[the study of a defect (r²SCAN+rVV10, against HSE06's band edges)] hatchite (PbAgTlAs2S5), Mg substituting for As (MgAs): ΔHf of the defect at EF = E_VBM + Eg/2 in its most favorable growth limit = 1.22 eV
[the study of a defect (r²SCAN, against HSE06's band edges)] ordered BeGe0.5Si0.5N2 (space group I-4), Ir substituting for Ge (IrGe): ΔHf of the defect at EF = E_VBM + Eg/2 in its most favorable growth limit = 5.94 eV